With HSE, we obtain for MgScIrPt (No. 216) an atomic volume of 15.9 A^3/atom.
Calculations on KHg2BSe2S2 (Pmn21) with GGA-PBEsol yield a lowest zone-center optical phonon frequency (negative if imaginary) of 19.05 1/cm.
Calculations on AgLiZnTe₂ (No. 156) with SevenNet-l3i5 (machine-learned potential) yield a lowest zone-center optical phonon frequency (negative if imaginary) of 32.33 1/cm.
Calculations on CaFe₂Si₂ (No. 139) (under uniaxial strain of -2% in the [100] direction) with PET-OMat-S (machine-learned potential) yield an energy relative to the unstrained structure of 2.785 meV per atom and a σ (uniaxial, tension positive) of -2.691 GPa.
With LDA, we obtain for LiNbCoAl (No. 216) an atomic volume of 12.5 A^3/atom.
With optB88-vdW, we obtain for hexagonal close-packed iridium ((112̄0) plane strained biaxially by +1.2%) a lowest zone-center optical phonon frequency (negative if imaginary) of 103.5 1/cm.
Calculations on Mg₂BeCd₃Te₆ (No. 156) with r²SCAN (remark: without LO-TO splitting) yield a top zone-centre optical mode of 459 1/cm.
With HSE, we obtain for Zr2Mo2C3 (R-3m) a density of states N(E) averaged over approximately EF ± 0.2 eV of 0.307 states/eV per atom.